DFT results

| compound | system | method | remark | pseudocubic lattice parameter, shortest axis [Å] | intermediate axis length of the pseudocubic unit cell [Å] | longest pseudocubic lattice constant [Å] |
|---|---|---|---|---|---|---|
| antipolar Pbca Hf0.5Zr0.5O2 with a cation-site Si fraction of 3.12% and an uncompensated O-site vacancy fraction of 1.56% | zero external stress, random alloy modelled by one Zr16Hf15SiO63 SQS | r2SCAN | not checked against measurements | 5.013 | 5.066 | 5.234 |